Calculated properties

formula & symmetry & system & theory & volume [Å³/atom] \\
\hline
KLiNb2S6 & No. 146 & (10-10) plane strained biaxially by +2% & MACE-MPA-0 (machine-learned potential) & 26.6 \\
NiAs-type beryllium telluride & No. 194 & at 5 gigapascals & WC & 17.7 \\